First-principles data

Task: estimate the vdW-DF2 result for Pb2ZrSnO6 (Cm).
Answer: average volume per atom 16 Å³/atom

Task: estimate the DFT-r2SCAN result for NaCaBO3 (C2/c).
Answer: formation energy per atom -2.8 eV per atom

Task: estimate the DFT-PBEsol result for ordered SnSe0.25Te0.75 (P4/mmm) (-4.5% biaxial strain in the (001) plane) (remark: without LO-TO splitting).
Answer: maximum zone-center phonon frequency (no LO-TO splitting) 138 cm^-1

Q: What does PET-OMAD-S (machine-learned potential) give for IrSi2 (Fm-3m)?
A: The lowest optical phonon frequency at Γ (imaginary shown as negative) is 266.5 cm^-1.

Q: What does DFT-PBE give for YInGeSiO7 (P1) (-1% biaxial strain in the (001) plane)?
A: The calculated band gap is 3.2 eV.

Q: What does optB88-vdW give for ordered W0.5Mo0.5Te2 (P-6m2) (remark: without LO-TO splitting)?
A: The maximum zone-center phonon frequency (no LO-TO splitting) is 270 cm^-1.

Q: What does DFT (LDA) give for Al2InGaO6 (P-3m1) (+1.6% biaxial strain in the (0001) plane, other dimensions held)?
A: The calculated band gap is 2.1 eV.

Task: estimate the HSE06@PBE result for B1 LiCl (+2% biaxial strain in the (001) plane).
Answer: calculated band gap 7.6 eV
In the lab, unstrained LiCl (NaCl structure, Fm-3m) shows a band gap of 9.4 eV.

Q: What does DFT-PBEsol give for a freestanding sheet of ZrSnSSe3?
A: The workfunction is 5.9 eV.

Q: What does DFT-PBEsol give for IrCuAl2 (P4/mmm) (at 8 GPa) (remark: without LO-TO splitting)?
A: The maximum zone-center phonon frequency (no LO-TO splitting) is 427 cm^-1.

Q: What does DFT-HSE06 give for a sheet of BiVBr6 (+1% uniaxial strain along a shortest lattice vector)?
A: The calculated band gap is 2.3 eV.

Q: What does DFT-r2SCAN give for Cd5SSe2Te2 (Imm2)?
A: The average volume per atom is 31 Å³/atom.